First-principles data

formula  symmetry  case  functional  remark  result
Ag2GeS3  Cc, No. 9  -  PET-OMAD-S (machine-learned potential)  -  polycrystalline shear modulus in the Voigt-Reuss-Hill approximation 16.33 GPa; E_Hill 44.94 GPa; Poisson's ratio (Voigt–Reuss–Hill average) 0.376; longitudinal sound velocity vl (polycrystalline) 4.072 km/s; vt (polycrystal) 1.817 km/s; Debye temperature derived from elastic moduli 219.4 K
CuGaC4P4  P-43m, No. 215  -  LDA  -  formation enthalpy 1.3 eV per atom
Pb3CdTe4  Pmmm  -1% biaxial strain in the (001) plane  PBEsol  -  theoretical band gap 0.0 eV
TiVCo2As2 (titanium vanadium cobalt arsenide)  P-4m2, No. 115  -  r2SCAN  -  density of states N(E) averaged over approximately EF ± 0.2 eV 0.406 states/eV per atom; spin polarisation of the electronic states near the Fermi level 93.61 %; highest spin magnetic moment among all atomic sites 1.337 μ_B
intermetallic ScZrPd6  P4/mmm, No. 123  -  r2SCAN+SOC  -  density of states N(E) averaged over approximately EF ± 0.2 eV 0.260 states/eV per atom
monoclinic zinc molybdenum oxide  -  +3% uniaxial strain along [001], other dimensions held  PBEsol  -  wavenumber of the lowest-lying optical phonon at the Brillouin zone centre (negative if imaginary) 74.38 cm^-1
CaCoAlSi2 (calcium cobalt aluminum silicide)  I-4m2, No. 119  -  HSE06  -  c33 231.6 GPa; c44 74.55 GPa; Poisson's ratio (Voigt–Reuss–Hill average) 0.242; longitudinal sound velocity vl (polycrystalline) 7.196 km/s; vt (polycrystal) 4.197 km/s; Debye temperature derived from elastic moduli 549.3 K
GaAl3SbAs3  R3m  -2.4% uniaxial strain along [1-100]  r2SCAN  -  a-axis lattice constant 4.031 Å; length of lattice vector c 40.32 Å; calculated density 4.297 g/cm3; average nearest-neighbor distance 2.471 Å; minimum first-shell coordination distance d_min of As 2.448 Å; longest As–X distance (X = first-shell neighbor) 2.485 Å
chalcopyrite BeSiN2  I-42d  -  DSH  -  theoretical direct gap Eg,dir 5.705 eV
AuCuInGaTeSe3  P1, No. 1  -  PET-OMat-S (machine-learned potential)  -  volume 27 Å³ per atom
Mg3ZnTe4  I-42m  -  PET-MAD-S 1.6+D3(BJ) (machine-learned potential)  -  formation enthalpy -0.9 eV per atom
Hf2SnS2Se4  P3m1, No. 156  -  MACE-MPA-0+D3(BJ) (machine-learned potential)  -  wavenumber of the lowest-lying optical phonon at the Brillouin zone centre (negative if imaginary) 16.18 cm^-1
ZrSn2S3Se3  P3m1, No. 156  -0.75% uniaxial strain along [11-20]  SCAN+rVV10  -  theoretical direct gap Eg,dir 1.465 eV
Mg2ZrN2 (magnesium zirconium nitride)  P-3m1, No. 164  -  rSCAN  -  density of states N(E) averaged over approximately EF ± 0.2 eV 0.237 states/eV per atom
Tl3InF4 (thallium indium fluoride)  I4mm, No. 107  -  HSE06  doubtful: it includes the strain energy of another functional's geometry  TlF–InF mixing energy (P4/nmm endmembers as reference) -3.227 meV atom⁻¹
intermetallic WAu3  Pmmm, No. 47  -  r2SCAN  -  volume 17 Å³ per atom